Computed values

Task: estimate the a mean-field microkinetic model on r²SCAN+rVV10//rev-vdW-DF2 (worse than guessing on published processes) result for thermal ALD Mo on Mo(110), pulse sequence MoCl4 → HI → H2 (doses: 10 Pa for 2 s then 100 Pa for 10 s then 100 Pa for 10 s, with 5 s purges) (remark: this model missed its lab check; no growth of Mo, with solid MoI2 favoured; that may be false, as this functional puts deposition too far uphill).
Answer: net Mo growth per cycle (100 °C) 0.00 atoms/nm²